DFT results

Formula; Space group; System; Theory; Remark; Result
UPd2S4; C2/c; -; LDA; -; calculated gap between the highest occupied and lowest unoccupied levels 0.000 eV
Co3O4; Fd-3m; neutral O interstitial, 28-atom cell; r²SCAN; -; calculated gap between the highest occupied and lowest unoccupied levels 0.074 eV
stannite Cu2HgSiTe4; I-42m; Bi substituting for Hg, 1 in 5; PBE0; -; "calculated gap between the highest occupied and lowest unoccupied levels 1.247 eV; total magnetization of the cell 1 Bohr magnetons; largest single-site spin moment (m_max) 0.282 Bohr magnetons"
pirquitasite (silver zinc tin sulfide); I-4, no. 82; -; PBEsol; -; calculated gap between the highest occupied and lowest unoccupied levels 0.396 eV
Hg3Zn5S4Te4; Pm; Cl substituting for Te (site 4 of 4), 1 in 8; SOGGA; -; calculated gap between the highest occupied and lowest unoccupied levels 0.000 eV
Pb7SSe2Te4; P1, no. 1; Pb_i (q = 0), calculated in a cell of 28 atoms; PBEsol; -; calculated gap between the highest occupied and lowest unoccupied levels 0.000 eV
trititanium aluminide; P63/mmc, no. 194; -; mBJ; -; calculated gap between the highest occupied and lowest unoccupied levels 0.000 eV
TiAl2Cl8; C2/c, no. 15; -; DD-RSH-CAM; -; "calculated gap between the highest occupied and lowest unoccupied levels 5.684 eV; largest single-site spin moment (m_max) 1.700 Bohr magnetons"
LaGaSbBi; C2221, no. 20; -; HSE06; -; calculated gap between the highest occupied and lowest unoccupied levels 0.000 eV
manganese aluminum germanide; Pnma, no. 62; V_Al (q = 0), calculated in a cell of 24 atoms; r²SCAN; doubtful: the moment doesn't fit the electron count, so bands are partly filled on this k-mesh; calculated gap between the highest occupied and lowest unoccupied levels 0.000 eV
CaY2O4; Fd-3m, no. 227; vanadium dopant on an yttrium site, 1-in-16 replacement; HSE06; -; "calculated gap between the highest occupied and lowest unoccupied levels 3.361 eV; total magnetization of the cell 2 Bohr magnetons; largest single-site spin moment (m_max) 1.704 Bohr magnetons"
ZrSn2S4Se2; C2/m; As substituting for Se, 1 in 12; rVV10; -; calculated gap between the highest occupied and lowest unoccupied levels 0.000 eV
Ba2LaRuO6; R-3, no. 148; -; PBEsol; -; calculated gap between the highest occupied and lowest unoccupied levels 0.134 eV
In6NP3As2; Cm, no. 8; -; HSE06; -; calculated gap between the highest occupied and lowest unoccupied levels 0.000 eV
Ga3P2As; P63mc; neutral As vacancy, 36-atom cell; HSE06; -; "calculated gap between the highest occupied and lowest unoccupied levels 0.000 eV; largest single-site spin moment (m_max) 0.130 Bohr magnetons"
pyrite-type palladium pernitride; Pa-3, no. 205; Pt_Pd, 1-in-16 replacement; PBEsol; -; calculated gap between the highest occupied and lowest unoccupied levels 0.000 eV
copper indium sulfide; R3m, no. 160; Cl_S (next to 1 Cu and 3 In), 1-in-14 replacement; r2SCAN+SOC; -; calculated gap between the highest occupied and lowest unoccupied levels 0.000 eV
In2GaAlTe4; I-42m, no. 121; -; r²SCAN; -; calculated gap between the highest occupied and lowest unoccupied levels 0.129 eV
KTaO3; Cmmm; neutral Ta vacancy, 40-atom cell; HSE06; -; "calculated gap between the highest occupied and lowest unoccupied levels 2.895 eV; total magnetization of the cell 1 Bohr magnetons; largest single-site spin moment (m_max) 0.374 Bohr magnetons"
kesterite-type Cu2ZnGeTe4; -; Ta_Cu (site 2 of 2), 1-in-8 replacement; HSE06; doubtful: the moment doesn't fit the electron count, so bands are partly filled on this k-mesh; "calculated gap between the highest occupied and lowest unoccupied levels 0.000 eV; total magnetization of the cell 0.750 Bohr magnetons; largest single-site spin moment (m_max) 0.942 Bohr magnetons"
In3Al3N4P2; P1; Se substituting for P (next to 4 Al), 1 in 4; r²SCAN; -; calculated gap between the highest occupied and lowest unoccupied levels 0.000 eV
KRhO2; R-3m, no. 166; N_O, 12.5% N doping; r²SCAN; -; calculated gap between the highest occupied and lowest unoccupied levels 0.471 eV
Cd3Zn2S3Te2; Cm; -; PBEsol; -; calculated gap between the highest occupied and lowest unoccupied levels 0.000 eV
Cs2BrClF2; I4mm, no. 107; V_Cl (q = 0), calculated in a cell of 30 atoms; HSE06; -; "calculated gap between the highest occupied and lowest unoccupied levels 2.678 eV; total magnetization of the cell 1 Bohr magnetons; largest single-site spin moment (m_max) 0.520 Bohr magnetons"
Cd2Zn3S5; Cm; As substituting for S (next to 4 Zn), 1 in 15; PBEsol; -; calculated gap between the highest occupied and lowest unoccupied levels 0.000 eV
NaAgC2N2; R-3m, no. 166; Cd_Ag, 1-in-4 replacement; r2SCAN+D3(BJ); -; calculated gap between the highest occupied and lowest unoccupied levels 0.000 eV
In8PAs7; R3m, no. 160; -; r²SCAN; -; calculated gap between the highest occupied and lowest unoccupied levels 0.165 eV
Ga7N2P4As; Cm, no. 8; Si_P (site 1 of 4), 1-in-12 replacement; r2SCAN+D3(BJ)+SOC; -; calculated gap between the highest occupied and lowest unoccupied levels 0.000 eV
Ga4Al2P3Sb3; P3m1, no. 156; In_Ga (site 4 of 4), 1-in-12 replacement; LDA; -; calculated gap between the highest occupied and lowest unoccupied levels 0.000 eV
delta-gallium selenide; -; Bi_Se (site 3 of 4), 1-in-24 replacement; HSE06+D3(BJ); -; calculated gap between the highest occupied and lowest unoccupied levels 0.000 eV
Sn4SeTe3; P2/c, no. 13; -; M06-SX; -; calculated gap between the highest occupied and lowest unoccupied levels 0.093 eV
Cd3InAlO6; R3m, no. 160; V_O (q = 0) (site 2 of 6), calculated in a cell of 33 atoms; r2SCAN-L; -; calculated gap between the highest occupied and lowest unoccupied levels 0.000 eV